DFT results

formula; case; theory; remark; result
*HCO → *CO + *H over Rh(211); -; rev-vdW-DF2; this method missed its lab check; activation barrier from the adsorbed reactant 0.09 eV
dissociation of adsorbed CHCHCCH into adsorbed CHCCH and CH on Si-terminated hexagonal MoSi2(10-11); -; RPBE//rev-vdW-DF2; -; activation barrier from the adsorbed reactant 1.47 eV
the reaction CH3CH2CH2C* → CH3CH2CHC* + H* on Si-terminated NbSi2(10-12); -; optB88-vdW//rev-vdW-DF2; the same calculation in rev-vdW-DF2 missed its lab check; activation barrier from the adsorbed reactant 0.86 eV
the reaction CH3N(C)CH* → CH3NC* + CH* on Co(0001); -; rev-vdW-DF2; this method missed its lab check; activation barrier from the adsorbed reactant 0.42 eV
the reaction HCOOH* → HCOO* + H* on W(110); -; RPBE//rev-vdW-DF2; -; "activation barrier from the adsorbed reactant 0.67 eV; energy of the transition state relative to the gas-phase reactant -0.11 eV"
reaction Zr(CH3)Cp2* → Zr(CH3)(Cp)* + (Cp)* on Si-terminated ZrSi2(021) (axes c < a < b); -; RPBE//rev-vdW-DF2; "DFT didn't follow the whole path; further bonds break past the saddle"; activation barrier from the adsorbed reactant 0.77 eV
the reaction Ta(N(CH3)2)3* → Ta(N(CH3)2)2* + N(CH3)2* on N-terminated ε-TaN(10-11); -; r2SCAN+rVV10//rev-vdW-DF2; the same calculation in rev-vdW-DF2 missed its lab check; activation barrier from the adsorbed reactant 0.64 eV
reaction CCO* → CO* + C* on Ir(111) precovered with 3.9 CO per nm²; supercell area of 1.03 nm²; rev-vdW-DF2; this method missed its lab check on clean surfaces' barriers; "activation barrier from the adsorbed reactant 0.67 eV; reverse activation barrier from the separately adsorbed products 1.17 eV; energy of the transition state less that on the clean surface, both relative to the gas 0.34 eV"
*SiH3Cl → *SiH3 + *Cl over Mo(111); -; rev-vdW-DF2; "this method missed its lab check; it probably has a faster way to split"; "activation barrier from the adsorbed reactant 0.05 eV; energy of the transition state relative to the gas-phase reactant -1.88 eV"
the reaction Al(Me-amd)I* → Al(Me-amd)* + I* on Al/Ni-terminated NiAl(110); Me-amd: N,N'-dimethylacetamidinate; rev-vdW-DF2; "this method missed its lab check; the saddle has no imaginary mode on a rigid slab"; activation barrier from the adsorbed reactant 0.17 eV
dissociation of adsorbed Si3H8 into adsorbed SiH3SiH2 and SiH3 on Ni/Si-terminated NiSi(010) (lattice parameters b < a < c); -; RPBE//rev-vdW-DF2; an adsorbate has partly split; activation barrier from the adsorbed reactant 0.84 eV
reaction Ru(CH3C(CH)CHC(CH2)CH3)(dmpd)* → Ru(dmpd)* + CH3C(CH)CHC(CH2)CH3* on Ru(0001); dmpd: 2,4-dimethylpentadienyl; RPBE//rev-vdW-DF2; -; activation barrier from the adsorbed reactant 0.30 eV
dissociation of adsorbed RuH(PF3)3 into adsorbed Ru(PF3)3 and adsorbed H on the Ru/Si-terminated (110) surface of CsCl-type RuSi; -; optB88-vdW//rev-vdW-DF2; the same calculation in rev-vdW-DF2 missed its lab check; activation barrier from the adsorbed reactant 1.08 eV
CH2CH* dissociation to CH2* + CH* on Si-terminated TiSi2 (C54) (111); -; r2SCAN+rVV10//rev-vdW-DF2; the same calculation in rev-vdW-DF2 missed its lab check; activation barrier from the adsorbed reactant 1.16 eV
surface dissociation step CH3N(C)CH2CH* + * → CH3N(C)CH2C* + H* on Al/Co-terminated CoAl(110); -; r2SCAN+rVV10//rev-vdW-DF2; "the same calculation in rev-vdW-DF2 missed its lab check; the energy of spin polarization is rev-vdW-DF2's; the program warned about an electronic state; the slab's lower magnetic state isn't used"; activation barrier from the adsorbed reactant 0.12 eV
the reaction Ir(acac)(CO)* → Ir(acac)* + CO* on Al/Ir-terminated IrAl(110); acac: acetylacetonate; rev-vdW-DF2; "this method missed its lab check; the barrier may be far too high, as the path may not begin at the reactant's lowest pose"; activation barrier from the adsorbed reactant 0.75 eV
surface dissociation step CH3CH2CH3* + * → CH3CH2CH2* + H* on Co/Si-terminated CoSi(100); -; rev-vdW-DF2; this method missed its lab check; "activation barrier from the adsorbed reactant 0.71 eV; energy of the transition state relative to the gas-phase reactant 0.23 eV"
the reaction Ir(acac)(CO)2* → Ir(acac)(CO)* + CO* on Si-terminated IrSi(011) (axes b < a < c) precovered with 6.4 Cl per nm²; 1.57 nm² cell, acac: acetylacetonate; rev-vdW-DF2; "this method missed its lab check on clean surfaces' barriers; the surface itself rearranges; the layer rearranges into a higher form than its reference, and a lower one may exist"; "activation barrier from the adsorbed reactant 0.30 eV; energy of the transition state relative to the gas-phase reactant -0.94 eV; energy of the transition state less that on the clean surface, both relative to the gas 1.36 eV"
CH3NH2* → CH2NH2* + H* on Si-terminated TiSi(210) (b < c < a); -; rev-vdW-DF2; this method missed its lab check; "activation barrier from the adsorbed reactant 1.22 eV; energy of the transition state relative to the gas-phase reactant -0.16 eV"
reaction Rh(CH3CH(CH2)CH3)F* → Rh(CH3CH(CH2)CH3)* + F* on Al/Rh-terminated RhAl(110); -; optB88-vdW//rev-vdW-DF2; the same calculation in rev-vdW-DF2 missed its lab check; activation barrier from the adsorbed reactant 0.24 eV
Mo(NH3)I* → MoI* + NH3* on the Mo/N-terminated β-Mo2N(001) surface; -; RPBE//rev-vdW-DF2; -; activation barrier from the adsorbed reactant 0.90 eV
reaction Al(CH3CH(CH3)O)(N(CH3)2)2* → Al(N(CH3)2)2* + CH3CH(CH3)O* on Al-terminated Al3Ti(110); -; r2SCAN+rVV10//rev-vdW-DF2; the same calculation in rev-vdW-DF2 missed its lab check; "activation barrier from the adsorbed reactant 0.79 eV; energy of the transition state relative to the gas-phase reactant -2.44 eV"
the reaction Al(acac)* → Al* + acac* on Al/Sc-terminated Al3Sc(111); acac: acetylacetonate; rev-vdW-DF2; "this method missed its lab check; DFT didn't follow the whole path"; activation barrier from the adsorbed reactant 0.76 eV
reaction TiCp(NH)Cl2* → Ti(HCl)CpNCl* on N/Ti-terminated TiN(100); -; rev-vdW-DF2; "this method missed its lab check; only an estimate, as no saddle converged; the top lies below the separated reactants or products"; activation barrier from the adsorbed reactant 2.39 eV